First-principles data

Crystal; Symmetry; System; Method; Result
MnScHf3N5; No. 160; -; r²SCAN; mean atomic volume 11 Å^3/atom
zinc monosulfide (ZnS); No. 186; -; r²SCAN; "hydrogenic donor ionization energy ED 39.1 meV; aB* of a hydrogen-like donor 21.6 Å; total (electronic + ionic) dielectric constant ε0 for screening of a point charge 8.5"
Mo4Pd3; I4/mmm; no spin; r²SCAN; "D_calc 10.98 g/cc; crystal binding energy relative to isolated atoms 4.94 eV per atom; DOS(EF) 0.727 per eV per atom"
Na2Si2O5; Cmme; -; HSE06; calculated minimum vertical gap between the valence and conduction bands 5.87 eV
Ni2BiSb; No. 187; -; r²SCAN; "elastic shear modulus 49 GPa; elastic modulus (E) 128 GPa"
YBiO3; P4/nmm; -; r²SCAN; "elastic shear modulus 35 GPa; elastic modulus (E) 87 GPa"
ordered Mg0.25Cd0.75O; No. 65; -; r²SCAN; "D_calc 7.24 g/cc; energy relative to competing phases 61 meV per atom; crystal binding energy relative to isolated atoms 3.66 eV per atom"
Cr4Ge2O9Cl2; No. 150; -; r2SCAN+U+rVV10; "elastic shear modulus 26 GPa; elastic modulus (E) 63 GPa"